DFT results

Rh3La4 in #220, dilute limit of Zr doping by r2SCAN (remark: it replaces La) -> heat of solution ΔH_sol at the solubility limit 0.46 eV, solute relaxation volume -5.5 Å³ per solute atom
C15 Co2Ti, dilute limit of Sn doping by r2SCAN (remark: it replaces Ti) -> heat of solution ΔH_sol at the solubility limit 0.41 eV, solute relaxation volume 3.4 Å³ per solute atom
L10 NiPt in P4/mmm, dilute Si solute by r2SCAN (remark: it replaces Ni) -> heat of solution ΔH_sol at the solubility limit 0.45 eV, solute relaxation volume 2.2 Å³ per solute atom
GaNb3C in #63, dilute B dopant on a C site (B_C) by r2SCAN -> heat of solution ΔH_sol at the solubility limit 0.46 eV, solute relaxation volume 2.5 Å³ per solute atom
Pd2FeSe2 in #72, dilute limit of Hf doping by r2SCAN (remark: it replaces Pd) -> heat of solution ΔH_sol at the solubility limit 1.09 eV, solute relaxation volume 8.7 Å³ per solute atom
Ti3SiC2 in P63/mmc, dilute Hf solute by r2SCAN (remark: it replaces Ti) -> heat of solution ΔH_sol at the solubility limit 0.39 eV, solute relaxation volume 4.3 Å³ per solute atom
Nb4CuSi in P4/mcc, dilute Mg solute by r2SCAN (remark: it replaces Nb) -> heat of solution ΔH_sol at the solubility limit 1.30 eV, solute relaxation volume 1.2 Å³ per solute atom
tetragonal Mo5Si3, dilute limit of Ba doping by r2SCAN (remark: it replaces Mo) -> heat of solution ΔH_sol at the solubility limit 6.43 eV, solute relaxation volume 16.5 Å³ per solute atom
florenskyite (FeTiP), dilute F dopant on a P site (F_P) by r2SCAN -> heat of solution ΔH_sol at the solubility limit 3.51 eV, solute relaxation volume 2.7 Å³ per solute atom
ordered NiGe0.5Si0.5 in #11, dilute limit of As doping by r2SCAN (remark: it replaces Si) -> heat of solution ΔH_sol at the solubility limit 0.23 eV, solute relaxation volume 3.7 Å³ per solute atom
layered perovskite IrSr2O4, dilute limit of Al doping by r2SCAN (remark: it replaces Ir) -> heat of solution ΔH_sol at the solubility limit 0.09 eV, solute relaxation volume -8.8 Å³ per solute atom
Zn2Ca in #194, dilute limit of In doping by r2SCAN (remark: it replaces Zn) -> heat of solution ΔH_sol at the solubility limit 0.18 eV, solute relaxation volume 10.5 Å³ per solute atom
lautite (CuAsS), dilute limit of Se doping by r2SCAN (remark: it replaces S) -> heat of solution ΔH_sol at the solubility limit 0.03 eV, solute relaxation volume 5.9 Å³ per solute atom
Cr2As in #189, dilute limit of Si doping by r2SCAN (remark: it replaces As) -> heat of solution ΔH_sol at the solubility limit -0.26 eV, solute relaxation volume -3.3 Å³ per solute atom
orthorhombic NiGe, dilute limit of Ti doping by r2SCAN (remark: it replaces Ge) -> heat of solution ΔH_sol at the solubility limit 1.69 eV, solute relaxation volume 0.7 Å³ per solute atom
Ti5Si in #155, dilute limit of Au doping by r2SCAN (remark: it replaces Si) -> heat of solution ΔH_sol at the solubility limit 0.39 eV, solute relaxation volume 5.2 Å³ per solute atom
1T-TiSe2, dilute limit of Nb doping by r2SCAN+rVV10 (remark: it replaces Ti) -> heat of solution ΔH_sol at the solubility limit 0.21 eV, solute relaxation volume -2.0 Å³ per solute atom
Ru7Ta in #187, dilute limit of As doping by r2SCAN (remark: it replaces Ru) -> heat of solution ΔH_sol at the solubility limit 0.86 eV, solute relaxation volume 1.2 Å³ per solute atom
ReTi in #221, dilute limit of Al doping by r2SCAN (remark: it replaces Re) -> heat of solution ΔH_sol at the solubility limit -0.04 eV, solute relaxation volume 2.2 Å³ per solute atom
NbScB4 in #71, dilute limit of Zn doping by r2SCAN (remark: it replaces Sc) -> heat of solution ΔH_sol at the solubility limit 1.23 eV, solute relaxation volume -1.9 Å³ per solute atom
Mg5Pd2 in P63/mmc, dilute Mn solute by r2SCAN (remark: it replaces Mg) -> heat of solution ΔH_sol at the solubility limit 0.20 eV, solute relaxation volume -3.2 Å³ per solute atom, magnetic moment m of the solute 4.1 μB
Al3Mn2 in #213, dilute limit of Sn doping by r2SCAN (remark: it replaces Al) -> heat of solution ΔH_sol at the solubility limit 1.12 eV, solute relaxation volume 10.9 Å³ per solute atom
Ti8CN7 in #225, dilute O dopant on a N site (O_N) by r2SCAN -> heat of solution ΔH_sol at the solubility limit -0.07 eV, solute relaxation volume 0.9 Å³ per solute atom
famatinite Cu3SbS4 in #121, dilute limit of Mn doping by r2SCAN (remark: it replaces Sb) -> heat of solution ΔH_sol at the solubility limit 0.10 eV, solute relaxation volume -12.1 Å³ per solute atom, magnetic moment m of the solute 3.7 μB
L10-ordered IrMn, dilute limit of Ti doping by r2SCAN (remark: it replaces Mn) -> heat of solution ΔH_sol at the solubility limit 0.22 eV, solute relaxation volume 3.7 Å³ per solute atom, magnetic moment m of the solute 0.1 μB
CsCl-type NiMn, dilute limit of Al doping by r2SCAN (remark: it replaces Mn) -> heat of solution ΔH_sol at the solubility limit 0.21 eV, solute relaxation volume -1.7 Å³ per solute atom
Chevrel-phase Mo3S4, dilute limit of Sn doping by r2SCAN (remark: it replaces S) -> heat of solution ΔH_sol at the solubility limit 0.77 eV, solute relaxation volume 2.4 Å³ per solute atom
Ga5CoSc3 in #189, dilute limit of Ir doping by r2SCAN (remark: it replaces Co) -> heat of solution ΔH_sol at the solubility limit 0.04 eV, solute relaxation volume 6.3 Å³ per solute atom
Ca5Ir3O12 in P-62m, dilute Cu solute by r2SCAN (remark: it replaces Ir) -> heat of solution ΔH_sol at the solubility limit 0.54 eV, solute relaxation volume 0.1 Å³ per solute atom, magnetic moment m of the solute -0.2 μB
YCu2 in Imma, dilute Ta solute by r2SCAN (remark: it replaces Y) -> heat of solution ΔH_sol at the solubility limit 1.62 eV, solute relaxation volume -11.6 Å³ per solute atom
D022 Al3Ti, dilute limit of Te doping by r2SCAN (remark: it replaces Al) -> heat of solution ΔH_sol at the solubility limit 1.21 eV, solute relaxation volume 6.9 Å³ per solute atom
Y7Rh3 in P63mc, dilute Mn solute by r2SCAN (remark: it replaces Y) -> heat of solution ΔH_sol at the solubility limit 0.70 eV, solute relaxation volume -13.2 Å³ per solute atom, magnetic moment m of the solute 4.2 μB